Calculated properties

Within r²SCAN, Hf₃Pd (Cmcm) is found to have a colour CIELAB (L*) of 80, a colour CIELAB (a*) of 1, a colour CIELAB (b*) of 1 and a colour CIELAB (C*) of 1.